DFT results

Within r²SCAN, Pt5AgGe in P4/mmm is found to have a nearest neighbours (Pt–Ge) of 2.52 Å and a nearest neighbours (Pt–Ag) of 2.78 Å.
trigonal lithium zinc actinium fluoride LiZnAcF6 in #149 was studied in r²SCAN shifted to the HSE06 gap, where its onset of direct absorption at 1 per μm equals 8.92 eV, its calculated onset above band gap equals 1.18 eV, its onset of direct absorption at 10 per μm equals 9.44 eV, its direct absorption at 589 nm equals 0.00 per μm and its efficiency of an ideal solar cell 0.5 μm thick by direct absorption equals 0.0 %.
Within r²SCAN+rVV10, tetragonal La4PTe3 in #139 is found to have an electrons per atom (filled shells, La 5d) of 2.1, an electrons per atom (filled shells, La 4f) of 0.2, a band centre from the Fermi level (filled shells, La 4f) of -2.19 eV, an electrons per atom (filled shells, P 3p) of 3.8, a band centre from the Fermi level (filled shells, P 3p) of -2.66 eV and an electrons per atom (filled shells, Te 5s) of 1.6.
cubic calcium nickel oxide CaNi7O12 in #204 was studied in HSE06, where its calculated band gap equals 0.00 eV.
tetragonal Ag-Ga-Al compound AgGaAl6 in #123 was studied in r²SCAN, where its colour CIELAB (L*) equals 96, its colour CIELAB (a*) equals 0.00, its colour CIELAB (b*) equals 0.00 and its colour CIELAB (C*) equals 0.00.
Within r²SCAN+U+rVV10, monoclinic MnIF in #14 is found to have a mean Bader basin volume (Mn) of 12.1 Å³, a mean Bader basin volume (I) of 44.7 Å³ and a mean Bader basin volume (F) of 14.7 Å³.
Within r²SCAN+rVV10, Pb2AsAt in R-3m is found to have a resistivity times mean free path along worst axis of 420 ×10⁻¹⁶ Ω m².
Within r²SCAN, tetragonal manganese palladium sulfide MnPd5S in #123 is found to have an elastic constant (C11) of 213 GPa, an elastic constant (C12) of 141 GPa, an elastic constant (C13) of 119 GPa, an elastic constant (C33) of 226 GPa, an elastic constant (C44) of 43.8 GPa and an elastic constant (C66) of 79.0 GPa.
tetragonal V-Ru-Ga compound V2Ru3Ga in #123 was studied in r²SCAN, where its field gradient Vzz (V) equals 0.99 ×10²¹ V/m², its field gradient's asymmetry (V) equals 0.00, its quadrupole coupling size (V) equals 1.25 MHz, its highest NQR line (V) equals 0.268 MHz, its field gradient Vzz (Ga) equals -3.01 ×10²¹ V/m² and its field gradient's asymmetry (Ga) equals 0.00.
Within r²SCAN, tetragonal calcium manganese copper carbide CaMnCuC in #129 is found to have a states at the Fermi level per eV per atom of its element (Ca 3d) of 0.28, a states at the Fermi level per eV per atom of its element (Mn 3d) of 0.57, a states at the Fermi level per eV per atom of its element (Cu 3d) of 0.045 and a states at the Fermi level per eV per atom of its element (C 2p) of 0.16.
tetragonal Sc-Rh-Ag compound Sc4RhAg3 in #123 was studied in r²SCAN, where its states at the Fermi level per eV per atom of its element (Sc 3d) equals 0.84, its states at the Fermi level per eV per atom of its element (Rh 4d) equals 0.56 and its states at the Fermi level per eV per atom of its element (Ag 4d) equals 0.074.
trigonal Hf3ScC2Se2 in #156 was studied in r²SCAN, where its permittivity at 633 nm (ε1) equals 2.4 and its permittivity at 633 nm (ε2) equals 11.